Simulation summary

- non-crystalline (SiO2)0.64(GeO2)0.36: r²SCAN+rVV10 (remark: a learned potential made the glass) Cahill-Pohl minimum thermal conductivity at 300 K 0.91 W/(m K), Cahill-Pohl minimum thermal conductivity at high temperature 1.0 W/(m K), longitudinal speed of sound 5.05 km/s, transverse speed of sound 3.05 km/s
- non-crystalline Si0.4Al0.31Hf0.29O1.208N0.425: r²SCAN+rVV10 (remark: a learned potential made the glass) Cahill-Pohl minimum thermal conductivity at 300 K 1.1 W/(m K), Cahill-Pohl minimum thermal conductivity at high temperature 1.3 W/(m K), longitudinal speed of sound 5.73 km/s, transverse speed of sound 3.19 km/s
- non-crystalline La0.9Zr0.1O0.791N0.506: r²SCAN+rVV10 (remark: a learned potential made the glass) Cahill-Pohl minimum thermal conductivity at 300 K 0.62 W/(m K), Cahill-Pohl minimum thermal conductivity at high temperature 0.66 W/(m K), longitudinal speed of sound 4.16 km/s, transverse speed of sound 2.08 km/s
- amorphous Al56Hf39Ti5 oxide: r²SCAN+rVV10 (remark: a learned potential made the glass) Cahill-Pohl minimum thermal conductivity at 300 K 1.1 W/(m K), Cahill-Pohl minimum thermal conductivity at high temperature 1.3 W/(m K), longitudinal speed of sound 5.75 km/s, transverse speed of sound 3.10 km/s
- non-crystalline (SiO2)0.601(La2O3)0.168(Nb2O5)0.133(Bi2O3)0.098: r²SCAN+rVV10 (remark: a learned potential made the glass) Cahill-Pohl minimum thermal conductivity at 300 K 0.76 W/(m K), Cahill-Pohl minimum thermal conductivity at high temperature 0.83 W/(m K), longitudinal speed of sound 4.28 km/s, transverse speed of sound 2.32 km/s
- silicon calcium aluminum oxide glass (Si0.6Ca0.3Al0.1O1.65): r²SCAN+rVV10 (remark: a learned potential made the glass) Cahill-Pohl minimum thermal conductivity at 300 K 1.0 W/(m K), Cahill-Pohl minimum thermal conductivity at high temperature 1.2 W/(m K), longitudinal speed of sound 5.69 km/s, transverse speed of sound 3.18 km/s
- amorphous B42Si30C21H7 at 2.500 g/cm³: r²SCAN+rVV10 (remark: a learned potential made the glass) Cahill-Pohl minimum thermal conductivity at 300 K 1.7 W/(m K), Cahill-Pohl minimum thermal conductivity at high temperature 2.6 W/(m K), longitudinal speed of sound 10.2 km/s, transverse speed of sound 6.17 km/s
- non-crystalline B39H35N26 (1.960 g/cc): r²SCAN+rVV10 (remark: a learned potential made the glass) Cahill-Pohl minimum thermal conductivity at 300 K 1.9 W/(m K), Cahill-Pohl minimum thermal conductivity at high temperature 3.2 W/(m K), longitudinal speed of sound 9.73 km/s, transverse speed of sound 5.46 km/s
- non-crystalline Si88N12 (2.424 g/cc): r²SCAN+rVV10 (remark: a learned potential made the glass) Cahill-Pohl minimum thermal conductivity at 300 K 1.1 W/(m K), Cahill-Pohl minimum thermal conductivity at high temperature 1.4 W/(m K), longitudinal speed of sound 8.02 km/s, transverse speed of sound 4.59 km/s
- amorphous Ge30Sb19Sn12Te39: r²SCAN+rVV10 (remark: a learned potential made the glass; its conductivities tend to be high) Cahill-Pohl minimum thermal conductivity at 300 K 0.31 W/(m K), Cahill-Pohl minimum thermal conductivity at high temperature 0.31 W/(m K), longitudinal speed of sound 2.62 km/s, transverse speed of sound 1.46 km/s
- amorphous Ta67La33 oxide: r²SCAN+rVV10 (remark: a learned potential made the glass) Cahill-Pohl minimum thermal conductivity at 300 K 0.70 W/(m K), Cahill-Pohl minimum thermal conductivity at high temperature 0.75 W/(m K), longitudinal speed of sound 3.96 km/s, transverse speed of sound 2.04 km/s
- amorphous Sn71Mg22Ga7 oxide: r²SCAN+rVV10 (remark: a learned potential made the glass) Cahill-Pohl minimum thermal conductivity at 300 K 1.0 W/(m K), Cahill-Pohl minimum thermal conductivity at high temperature 1.2 W/(m K), longitudinal speed of sound 5.61 km/s, transverse speed of sound 2.97 km/s